Computed values

Crystal, System, Functional, Remark, Result
monoclinic HfO2(-111) fluorinated to 18.3 F atoms/nm², "surface Hf atom (bonded to 5 F and O, and to O of the adsorbate; 0.8 Å below the adsorbate-free surface's top heavy atom) beside intact adsorbed acetylacetone (enol), surface coverage 0.76 nm⁻²", PBEsol ΔSCF on r2SCAN+rVV10 geometries, "its lab check passed, but had no case like this; the surface is metastable, as it has a lower form; a bond of the surface opens; less sure for a transition metal in a compound", core-level Hf 4f7/2 binding-energy shift (relative to the substrate's own line) 1.76 eV
"hydroxylated α-cristobalite SiO2(101) (single silanols, 4.9 OH/nm²)", "Hf atom (in Cl3H2HfO2Y; bonded to O and 3 Cl) of the adsorbed product of the step Y-O-H* + HfCl4 → Y-O-HfCl3* + HCl (earlier: YCp3 binds at O-H and loses Cp as CpH, then H2O replaces the grafted group's Cp with OH, releasing CpH (twice)), surface coverage 0.61 nm⁻²", r2SCAN ΔSCF on r2SCAN+rVV10 geometries, "not checked against measurements; one OH had gained or lost an atom beforehand, which the equation doesn't show; the product may have lower forms; less sure for a transition metal in a compound", core-level Hf 4f7/2 binding-energy shift (relative to Hf bonded to 4 Cl in gaseous HfCl4) -1.40 eV; initial-state part of the Hf 4f7/2 shift (relative to Hf bonded to 4 Cl in gaseous HfCl4) -0.90 eV; final-state (screening) part of the Hf 4f7/2 shift (relative to Hf bonded to 4 Cl in gaseous HfCl4) -0.50 eV